Pca2₁ ZrO$_2$ with 6.25% Cr on cation sites, compensated by vacancies on 1.56% of O sites (zero stress, single Zr$_{30}$Cr$_2$O$_{63}$ SQS, single domain, axis 1 ∥ long axis, axis 3 ∥ P (fluorite reference)) was studied in DFT (r2SCAN) (remark: not checked against measurements), where its e33 piezoelectric coefficient equals -1.53 C/m2, its e31 piezoelectric coefficient equals -1.52 C/m2, its e32 piezoelectric coefficient equals -1.58 C/m2, its e15 piezoelectric coefficient equals -0.23 C/m2 and its e24 piezoelectric coefficient equals 0.64 C/m2.
Within r²SCAN ΔSCF on r²SCAN+rVV10 geometries, a C atom (bonded to 3 H and C; one of 4 alike) of intact adsorbed Si(OEt)4 on HfO$_2$($\bar{1}$11) (monoclinic, hydroxylated, 2.3 terminal OH nm⁻² + 2.3 bridging OH nm⁻²) (0.76 nm⁻² coverage) (remark: its lab check passed, but had no case like this) is found to have a C 1s binding energy (referenced to the vacuum level of the adsorbate-free surface, calibrated to one measured line) of 289.73 eV.
an isolated pair of neutral P and Sn atoms (lowest electronic state found, head-on collision, by centre-of-mass energy) was studied in scalar-relativistic Hartree-Fock (remark: not checked against measurements), where its distance of closest approach r$_0$ at E = 1 eV equals 1.982 angstrom, its distance of closest approach r$_0$ at E = 3 eV equals 1.832 angstrom, its distance of closest approach r$_0$ at E = 10 eV equals 1.608 angstrom, its distance of closest approach r$_0$ at E = 30 eV equals 1.352 angstrom, its distance of closest approach r$_0$ at E = 100 eV equals 1.045 angstrom and its distance of closest approach r$_0$ at E = 300 eV equals 0.803 angstrom.
Within ωB97M-V/SMD//B3LYP-D4, the second intermediate in the aqueous cleavage of the In-O bond of In(OH)F(H2O)-OIn(OH)2(H2O) (a cluster model of In2O3) by H2O2 (keeping its O-O bond) (3 further explicit waters, etchant at 1 mol/L, a path on which the metal first binds the new group; at this point: with the bond whole and a new group other than water on the metal) is found to have a bond order (Wiberg) of the In–O linkage to the departing fragment of 0.40, an IAO charge on the central In atom of 1.59 e and a leaving-oxygen IAO charge of -0.90 e.
the reaction Ti(CH3)2Cp2* → Ti(CH3)Cp2* + CH3* on Al-terminated Al3Ti(110) was studied in harmonic transition-state theory on RPBE//rev-vdW-DF2 (remark: it probably has a faster way to split; an earlier saddle may be higher), where its log10 of the reverse rate coefficient in s⁻¹ per surface site at 300 °C, for unit coverages of the reacting species equals 11.7 and its base-10 logarithm of the reactive sticking coefficient at 300 °C equals -7.7.
Within ωB97M-V//ωB97X-D3(BJ), gaseous Si(NEt2)(OMe)2 (name: (diethylamido)dimethoxosilicon) is found to have an E(cation, optimized) − E(cation, neutral geometry) of -1.62 eV and an energy of the relaxed anion relative to the anion at the neutral geometry of -0.89 eV.
Within hybrid DFT (HSE06), a Ti-for-Si substitution (TiSi) in sinoite (Si$_2$N$_2$O) (most stable geometry for each charge state) (remark: the supercell may bias an open shell's anisotropy; not checked against measurements) is found to have a Fermi level above E$_V$ at which the stable charge state changes between 0 and -1, for a hydrostatic volume change of -1.5% of 4.363 eV, a Fermi level above E$_V$ at which the stable charge state changes between 0 and -1, for a hydrostatic volume change of +1.5% of 4.240 eV, a (0/-1) charge transition level above the VBM at -2% biaxial strain in the (001) plane of 4.479 eV, a (0/-1) charge transition level above the VBM at +2% biaxial strain in the (001) plane of 4.138 eV, an ε(0/-1) − E$_{VBM}$ under [100] uniaxial stress at -1% strain of 4.355 eV and an ε(0/-1) − E$_{VBM}$ under [100] uniaxial stress at +1% strain of 4.241 eV.
A Mn-for-B substitution (MnB) in BN in F$\bar{4}$3m, no. 216 (most stable geometry for each charge state) was studied in DFT (r2SCAN) (remark: not checked against measurements), where its defect relaxation volume in charge state -1 at E$_F$ = E$_{VBM}$ equals 11.7 Å^3, its relaxation volume ΔV$_{rel}$ of the -1 charge state, Fermi energy at the conduction band edge equals 11.1 Å^3, its change in formation energy per unit tensile biaxial strain in the (001) plane for charge state -1 with the Fermi level at the valence band maximum equals -449 meV/% and its first derivative of the defect formation energy with respect to tensile strain, [110] uniaxial stress, q = -1, Fermi level pinned at the top of the valence band equals -226 meV/%.
NH$_4$⁺-assisted Si–O cleavage by aqueous HF$_2$⁻ in the SiF$_3$-OSiH$_3$ model of SiO$_2$ (3 more waters included explicitly, 1 mol dm⁻³ etchant with its components already associated, proceeds associatively) was studied in r²SCAN-D4/SMD//B3LYP-D4 (remark: this method missed its lab check; the change with temperature is unreliable), where its log10 of the per-bond transition state theory rate in s⁻¹ at 80 °C with 1 M preformed etchant complex equals 8.6.
A surface Ni atom (bonded to H and 4 Si, and to Al of the adsorbate; 0.1 Å above the adsorbate-free surface's top heavy atom) beside reacted AlHMe2 (split into CH4Al (on Ni and Si) and CH3 (on Si)) on bare, unpassivated NiSi(010) (space group No. 62, Pnma setting, b shortest) (0.89 nm⁻² coverage) was studied in RPBE ΔSCF on r²SCAN+rVV10 geometries (remark: its lab check passed, but had no case like this; the thin slab distorts; the surface is metastable, as it has a lower form; its calibration, in a metal, may not carry over; other products may be lower), where its binding energy E$_b$ of the nickel 2p3/2 level with respect to the Fermi energy after calibration to one experimental line equals 853.43 eV.
The reaction Zn* + 2 CF3COOH(g) → Zn vacancy holding 2 H + Zn(CF3COO)2(g) at a top Zn atom (originally bonded to 3 O) on pristine wurtzite ZnO(10$\bar{1}$0) (surface unit cell of 1.34 nm²) was studied in rev-vdW-DF2//r²SCAN+rVV10 (remark: r2SCAN+rVV10 missed its lab check on which materials etch), where its ΔE$_{overall}$ per atom removed equals -0.32 eV.
Within harmonic transition-state theory on rev-vdW-DF2, the reaction CH3C(O)2CC(CH2)O* → CH3C(O)O* + CH2C(C)O* on Mo(111) (remark: this method missed its lab check on barriers) is found to have a log10(k$_1$/s⁻¹), forward step, T = 200 °C of 8.5, a log10(k$_1$/s⁻¹), forward step, T = 300 °C of 9.4, a log10(k$_1$/s⁻¹), forward step, T = 400 °C of 10.0 and a log10 of the reverse rate coefficient in s⁻¹ per surface site at 300 °C, for unit coverages of the reacting species of 2.0.
the reaction NH* → H* + N* on Al/Ir-terminated IrAl(110) was studied in RPBE//rev-vdW-DF2, where its activation barrier relative to the adsorbed reactant equals 1.56 eV.
The C-H pair (C$_\text{O}$–H$_\text{i}$) in beta-Ga$_2$O$_3$ in C2/m, no. 12 (most stable geometry for each charge state) was studied in DD-r²SCAN (remark: not checked against measurements), where its minimum principal component of the elastic dipole tensor, charge state +3, Fermi level at the valence band maximum (positive for expansion) equals -0.1 eV, its elastic dipole tensor, middle principal component, q = +3, E$_F$ at VBM, positive if the defect expands the lattice equals 12.5 eV and its P$_1$ in the +3 charge state for E$_F$ = E$_v$ (elastic dipole principal values ordered P$_1$ ≥ P$_2$ ≥ P$_3$, positive for dilatation of the crystal) equals 23.1 eV.
The reaction O-H* + Ru(EtCp)2 → O-Ru(EtCp)* + EtCpH (Ru(EtCp)2 = bis(ethylcyclopentadienyl)ruthenium) at a full inhibitor layer of bis(dimethylamino)dimethylsilane (bound by SiMe2(NMe2)2 + H* → SiC4H12N* + C2H7N; 2.0 per nm²), less one molecule per cell, on β-Si3N4(0001) with 6.0 OH and 6.0 NH per nm² (1.50 nm² cell, gas at 10 Pa) was studied in transition-state theory on r²SCAN+rVV10 (remark: not checked against measurements; the slab has a lower form; with estimated vibrations), where its E$_a$ for desorption of the gaseous product (Arrhenius, 250 °C) equals 1.52 eV, its lg(A/s⁻¹), desorption of the gaseous product, T = 250 °C equals 19.7 and its log10 of the desorption rate constant of the gaseous product in s⁻¹ at 250 °C equals 5.0.
Within DFT (r2SCAN), a regular Hf-O bond near the interface of monoclinic HfO2(001) on amorphous SiO2 (0.3 Å into the monoclinic HfO2 from interface 1, total charge 0, reaction: Hf-O + H2O → Hf-OH + H-O) (remark: one path at one site in one model; not checked against measurements) is found to have an IS energy referenced to the separated reactants, neutral site and gas-phase H$_2$O of -0.90 eV, a transition-state energy relative to the isolated neutral site and gas-phase H$_2$O of 0.58 eV and a final-state energy on the reaction path, measured from the unreacted neutral site and isolated H$_2$O of -0.31 eV.